Simulation summary

Formula  Space group  System  Method  Remark  Result  observed
orthorhombic CuGeO3  -  biaxial ε_∥ = +1%, (001) plane  rVV10  not the ground state  largest spin moment on one atom 0.646 μB; energy relative to the unstrained cell 1.227 meV/atom; mean in-plane stress, positive in tension 1.577 GPa  -
orthorhombic Ta2ZrMoP4  No. 25  -  MACE-MPA-0 (machine-learned potential)  -  lowest optical phonon at the zone centre (negative if imaginary) 76.45 cm⁻¹  -
tetragonal TaCo2Ni  No. 123  -  DFT-HSE06  -  formation energy -0.08 eV per atom  -
TiRu2RhAl2  Cmmm  -  DFT-HSE06  -  density of states within about 0.2 eV of the Fermi level 0.238 states/eV per atom  -
tetragonal Tl3BiSe4  No. 139  -  DFT-PBEsol  -  elastic constant C33 66.02 GPa; elastic constant C44 10.09 GPa; Poisson's ratio (Hill average) 0.359; longitudinal speed of sound in a polycrystal 2.806 km/s; transverse speed of sound in a polycrystal 1.316 km/s; elastic Debye temperature 146.7 K  -
monoclinic ordered Hg0.5Zn0.5Se  No. 8  pressure: 4 GPa  PBE0-1/3  -  computed band gap 2.21 eV  -
LaCo2Ga2B  P4/mmm  -  AM05  -  net magnetic moment 0.24 μB per atom  -
Sc3InN4  Pm-3m  at 6 GPa  OFR2  -  volume 11.3 Å³ per atom  -
orthorhombic HfMoTi2N4  No. 47  same cell size and shape as HfZrTi2N4  r2SCAN+D3(BJ)-ATM  -  computed band gap 0.00 eV  -
orthorhombic K2Ag2TiS4  No. 21  -  WC  -  volume 24.3 Å³ per atom  -
β-cristobalite AlPO4  No. 216  -  QSGW  -  computed band gap 10.18 eV  AlPO4 (phase not stated): optical gap = 8.1 eV
tetragonal Sc2Zr2BiSb  No. 107  -  PET-OMat-S (machine-learned potential)  without LO-TO splitting  highest zone-center phonon frequency 220 cm⁻¹  -
B2 PtAl  Pm-3m  -  DFT-PBEsol  without LO-TO splitting  highest zone-center phonon frequency 226 cm⁻¹  -
monoclinic Ba2Sn3O8  No. 12  biaxial ε_∥ = -1.5%, (001) plane  rigid-ion Morse (force field)  -  energy relative to the unstrained cell 3.203 meV/atom; mean in-plane stress, positive in tension -2.130 GPa  -
Y6In2GaP3  C2/m  +0.5% biaxial strain in the (010) plane  DFT-r2SCAN  -  lattice constant a 6.827 Å; lattice constant b 11.72 Å; lattice constant c 8.081 Å; density 4.954 g/cm³; mean distance to the nearest neighbour 2.878 Å; shortest distance from Y to its first shell of neighbours 2.769 Å  -
monoclinic CaCu2Sn2  No. 12  -  DFT-HSE06  -  density of states within about 0.2 eV of the Fermi level 0.280 states/eV per atom; shear modulus (Hill average) 31.07 GPa; Young's modulus (Hill average) 80.21 GPa; Poisson's ratio (Hill average) 0.291; longitudinal speed of sound in a polycrystal 4.100 km/s; transverse speed of sound in a polycrystal 2.228 km/s  -